Simulation summary

Interstitial F in HfZrO4 (P21) (an ordered alloy) was studied in DFT-HSE06 (remark: the guest may have taken a host atom's site; this charge state isn't settled), where its distance from the F atom to its nearest neighbour, Zr (charge +3) equals 2.21 Å.